Computed values

Compound  System  Functional  Remark  Segregation energy of the most favorable segregation site, with respect to an interstitial site in bulk NiAl (negative for binding) [eV]
O_i at the Σ5 (210)[001] STGB of CsCl-type NiAl  one segregated atom for every 0.73 nm² of boundary  DFT (PBEsol)  not checked against measurements  -2.08